formula & space group & case & lab value & functional & remark & result \\
\hline
O12W4Zr & I4/mmm & - & - & r2SCAN+rVV10 & - & D_calc 8.08 g cm⁻³; formation energy with respect to competing phases 120 meV per atom; crystal binding energy relative to isolated atoms 6.76 eV per atom; D(E_F) 0.25 per eV per atom \\
CoSiSr & P4/nmm & - & - & r2SCAN & - & average volume per atom 22.9 Å^3/atom \\
Fe5Ga3Ge2 & Cmcm & - & - & r2SCAN & - & rigidity modulus 69 GPa; elastic modulus 174 GPa \\
O13Sr5V3 & P63/m & - & - & r2SCAN, with HSE06's ε∞ & - & low-frequency dielectric constant 9.8 \\
S2SeZn3 & Fdd2 & - & - & HSE06 & - & calculated direct gap E_g^dir 3.05 eV \\
O9V3Y2 & P21 & - & - & r2SCAN+U & - & rigidity modulus 87 GPa; elastic modulus 222 GPa \\
O5Y2Zr & P21/c & - & - & r2SCAN & - & low-frequency dielectric constant 28.7 \\
spinel CrCuS4Ti & Imma & - & - & r2SCAN, with independent particles & - & optical constant k of the film at 365 nm 1.53; film RI at 365 nm 2.89 \\
(001)-oriented La2MgO12Sn3Sr2 surface & P1 & - & - & r2SCAN & - & surface energy σ 1.43 J/m2 \\
beta-Mg3As2 & P-3m1 & - & Mg3As2 (cubic, Ia-3): band gap 2.6 eV & HSE06 & - & calculated direct gap E_g^dir 1.73 eV \\
inverse spinel NiFe2O4 & Imma & - & - & r2SCAN+U & - & lowest Γ-point optical vibrational wavenumber 149 cm⁻¹ \\
AlLiNi3O5 & C2/m & - & - & r2SCAN+U & - & mean free path at which the normalized cumulative κ_ph reaches 0.5 at room temperature in r²SCAN+U BTE calculations 51.5 nm; four-phonon contribution to the total scattering of heat-carrying phonons at room temperature (r2SCAN+U) 9.93 % \\
N3Sc2Zr & P-3m1 & spin-orbit: if heavy & - & linear response in r2SCAN & - & dimensionless e-ph coupling constant 0.39 \\
Li4TaNb3O12 & R3 & - & - & HSE06 & - & electronic dielectric constant 4.49; lowest Γ-point optical vibrational wavenumber 126 cm⁻¹; maximum phonon frequency ω_max at Γ (with NAC) 920 cm⁻¹ \\
(11-1)-oriented MgNa2SnTe4 surface & C2 & - & - & r2SCAN+rVV10 & - & surface energy σ 0.33 J/m2 \\
Ho2InTe & Cmcm & - & - & r2SCAN+rVV10 & 4f moments left out & net spin moment 0.00 μB/atom \\
ZrTa2N & I4/mmm & spin-orbit: if heavy & - & the Boltzmann equation for a metal (r2SCAN, scaled by Ziman's formula, with PBEsol's spin-orbit correction) & - & phonon contribution to the electrical resistivity at 77 K (Ziman formula) 3.97 micro-ohm cm \\
tetragonal rutile stannic oxide & - & - & - & r2SCAN+rVV10 & - & smallest separation ΔE_min to the next band for near-edge hole states 0.64 eV; hole effective mass in the lightest direction 1.44 m0; hole effective mass in the heaviest direction 1.90 m0; splitting between the spin-up and spin-down valence band maxima 0.00 eV; splitting between the top two valence bands at the VBM 0.77 eV \\
(001)-oriented Ca2LaRh surface & Pnma & - & - & r2SCAN & - & E_vac − E_F 2.65 eV \\
Ba6CuPt & Amm2 & - & - & r2SCAN & - & net spin moment 0.00 μB/atom \\
S2Y4Zn & Cmcm & - & - & r2SCAN & - & D_calc 4.76 g cm⁻³; formation energy with respect to competing phases 1 meV per atom; crystal binding energy relative to isolated atoms 4.84 eV per atom; D(E_F) 0.74 per eV per atom \\
ordered MgTe0.5Se0.5 & R3m & - & - & AMSET without the carriers' screening of phonons (r2SCAN's bands fitted to HSE06's, with spin-orbit coupling) & - & fraction of hole scattering due to polar phonons in the pure crystal at 600 K 86 %; p-type power factor anisotropy at 600 K (AMSET, best-axis peak over worst-axis value at the same doping) 121.0; peak thermoelectric power factor (PF) for holes along the most favorable axis calculated with AMSET at 600 K 6.1 μW/(cm K²); AMSET electrical conductivity at 600 K for a hole concentration of 10¹⁹ cm⁻³ 16 S/cm; AMSET-calculated mobility at 600 K for a hole concentration of 10¹⁹ cm⁻³ 10 cm²/(V s) \\
spinel nickel germanate & - & - & - & Meep, on r2SCAN+U with the gap of HSE06 & - & wire-grid polarizer extinction ratio at 193 nm 20.5 dB; WGP transmittance at 193 nm 37 % \\
In4Se8Sn & R3m & - & - & r2SCAN+rVV10 & - & ΔE_f -0.61 eV per atom \\